cubic pyrochlore Pb2Nb2O7: theory against experiment

Lattice constant a
- experiment: 10.508 Å (cubic pyrochlore)
- calculated, DFT-PBE: 10.81 Å